Calculated properties

We ran r2SCAN on an In atom (bonded to 6 O; 2.93 Å from the defect) at interstitial H (charge -1; as H on metal; nearest metals In at 1.7 Å, In at 2.7 Å, In at 2.9 Å, In at 3.3 Å and In at 3.4 Å) in amorphous In-Ga oxide (In:Ga = 2:1) (remark: such values missed their lab check, which had only other elements; a learned potential made the glass; usually not the lowest form at this charge; includes a lasting rearrangement of the glass) and found that its ¹¹⁵In C_Q is 127 MHz and its asymmetry ηQ of the quadrupole coupling tensor is 0.51.

We ran r2SCAN on an In atom (with a share of the trapped electrons; neighbours O at 2.13, 2.13, 2.23 and 2.33 Å; nearest metal In at 2.85 Å; 3.5 Å from the defect) at interstitial H (charge -1; as a hydroxyl; nearest metals Zn at 2.5 Å, In at 2.6 Å, In at 2.9 Å, In at 2.9 Å and In at 3.0 Å) in amorphous ternary oxide containing indium and zinc in a mole ratio of 5 to 1 (remark: such values missed their lab check, which had only other elements; a learned potential made the glass; it may ionize in a larger cell; metals trap two of the electrons, and in HSE06 such forms are almost never as stable as charge +1; the sign means little, as η is near 1) and found that its ¹¹⁵In C_Q is -229 MHz and its asymmetry ηQ of the quadrupole coupling tensor is 0.93.